First-principles data

Q: What does HSE06 hybrid DFT give for tetragonal (P42/nmc) ZrO2 with Sc on 6.25% of the cation sites and V on 6.25% of the cation sites (stress-free, one quasi-random Zr28Sc2V2O64 cell) (remark: not checked against measurements; the tetragonal cell is distorted, and is tetragonal only on average)?
A: The pseudocubic short-axis length is 5.071 Å, the intermediate pseudo-cubic cell parameter is 5.092 Å and the max(apc, bpc, cpc) is 5.200 Å.

Task: estimate the DFT-LDA result for Sn-doped monoclinic HfO2 (P21/c) with 3.12% of cation sites doped and uncompensated O vacancies on 3.12% of O sites (0 GPa, Hf31SnO62 quasirandom supercell, single configuration) (remark: not checked against measurements).
Answer: pseudocubic short-axis length 5.047 Å, intermediate pseudo-cubic cell parameter 5.123 Å and max(apc, bpc, cpc) 5.236 Å

Q: What does r2SCAN+rVV10 give for ZrO2 with the antipolar Pbca structure (cell relaxed to zero stress)?
A: The pseudocubic short-axis length is 5.032 Å, the intermediate pseudo-cubic cell parameter is 5.083 Å and the max(apc, bpc, cpc) is 5.260 Å.

Q: What does DFT-LDA give for non-polar orthorhombic (Pbcn) HfO2 with Al on 12.5% of the cation sites and Ta on 12.5% of the cation sites (stress-free, one quasi-random Hf24Al4Ta4O64 cell) (remark: not checked against measurements)?
A: The pseudocubic short-axis length is 4.808 Å, the intermediate pseudo-cubic cell parameter is 5.067 Å and the max(apc, bpc, cpc) is 5.576 Å.